DFT results

[PBE] In2GaAlAs4 (Cm), (010) surface, 8.3 Å film: electron affinity χ = 3.78 eV
[PBE] CdIn4As4S(11-20) surface (No. 160), 4.3 Å thick film: electron affinity χ = 3.65 eV
[LDA] alpha-quartz GeO2 (P3221), (0001) surface, 7.7 Å film: electron affinity χ = 6.00 eV
[LDA] MgGeO2(001) surface (No. 62), 15.1 Å thick film: electron affinity χ = 3.99 eV
[PBE] InAlPAs(11-20) surface (No. 160), 6.2 Å thick film: electron affinity χ = 4.74 eV
[LDA] MoSeTe (P63mc), sheet, 3 layers (remark: doubtful): electron affinity χ = 5.57 eV
[HSE06@PBE] ordered GeS0.5Se0.5 (No. 26), 2D slab, 4 layers thick (remark: doubtful): electron affinity χ = 3.72 eV
[LDA] Fe2SbAsS2(010) surface (No. 7), 5.8 Å thick film (remark: doubtful): electron affinity χ = 4.68 eV